Formula  Case  Method  Remark  Result
single gas-phase pair of neutral Hf and Ta atoms  lowest-lying state found, rV(r)/(Z_1Z_2) in atomic units  scalar-relativistic r2SCAN  not checked against measurements; lacks spin-orbit coupling, which matters here  screening function of the repulsive pair potential at 1.1 Å 0.00222; screening function of the repulsive pair potential at 1.2 Å 0.00148; screening function of the repulsive pair potential at 1.3 Å 0.000972; screening function of the repulsive pair potential at 1.4 Å 0.000620; screening function of the repulsive pair potential at 1.5 Å 0.000380; screening function of the repulsive pair potential at 1.6 Å 0.000219
single gas-phase pair of neutral As and Br atoms  lowest-lying state found, rV(r)/(Z_1Z_2) in atomic units  scalar-relativistic r2SCAN  not checked against measurements  screening function of the repulsive pair potential at 1.2 Å 0.00416; screening function of the repulsive pair potential at 1.3 Å 0.00291; screening function of the repulsive pair potential at 1.4 Å 0.00196; screening function of the repulsive pair potential at 1.5 Å 0.00125; screening function of the repulsive pair potential at 1.6 Å 0.000733; screening function of the repulsive pair potential at 1.8 Å 8.12e-05
single gas-phase pair of neutral Si and Ca atoms  lowest-lying state found, rV(r)/(Z_1Z_2) in atomic units  scalar-relativistic r2SCAN  not checked against measurements  screening function of the repulsive pair potential at 1.6 Å 0.00251; screening function of the repulsive pair potential at 1.8 Å 0.00122; screening function of the repulsive pair potential at 2 Å 0.000368; screening function of the repulsive pair potential at 2.2 Å -0.000303; screening function of the repulsive pair potential at 2.4 Å -0.000907
single gas-phase pair of neutral P and As atoms  lowest-lying state found, rV(r)/(Z_1Z_2) in atomic units  scalar-relativistic r2SCAN  not checked against measurements  screening function of the repulsive pair potential at 1.8 Å -0.000888; screening function of the repulsive pair potential at 2 Å -0.00120
single gas-phase pair of neutral Sr and Os atoms  lowest-lying state found, rV(r)/(Z_1Z_2) in atomic units  scalar-relativistic r2SCAN  not checked against measurements  screening function of the repulsive pair potential at 0.35 Å 0.0823; screening function of the repulsive pair potential at 0.4 Å 0.0647; screening function of the repulsive pair potential at 0.45 Å 0.0512; screening function of the repulsive pair potential at 0.5 Å 0.0403; screening function of the repulsive pair potential at 0.6 Å 0.0255; screening function of the repulsive pair potential at 0.7 Å 0.0171
an isolated pair of neutral Ge and Os atoms  lowest electronic state found, the interaction energy over the bare nuclei's repulsion  scalar-relativistic r2SCAN  not checked against measurements; lacks spin-orbit coupling, which matters here  screening function of the repulsive pair potential at 1.6 Å 0.000346; screening function of the repulsive pair potential at 1.8 Å -2.27e-05; screening function of the repulsive pair potential at 2 Å -0.000195
single gas-phase pair of neutral Ne and Re atoms  lowest-lying state found, rV(r)/(Z_1Z_2) in atomic units  scalar-relativistic r2SCAN  not checked against measurements; lacks spin-orbit coupling, which matters here  screening function of the repulsive pair potential at 2.6 Å 6.29e-05; screening function of the repulsive pair potential at 2.8 Å 3.79e-05; screening function of the repulsive pair potential at 3 Å 2.22e-05; screening function of the repulsive pair potential at 3.25 Å 1.05e-05
an isolated pair of neutral S and Sb atoms  lowest electronic state found, the interaction energy over the bare nuclei's repulsion  scalar-relativistic r2SCAN  not checked against measurements  screening function of the repulsive pair potential at 1.2 Å 0.00619; screening function of the repulsive pair potential at 1.3 Å 0.00442; screening function of the repulsive pair potential at 1.4 Å 0.00301; screening function of the repulsive pair potential at 1.5 Å 0.00192; screening function of the repulsive pair potential at 1.6 Å 0.00108; screening function of the repulsive pair potential at 1.8 Å 1.96e-05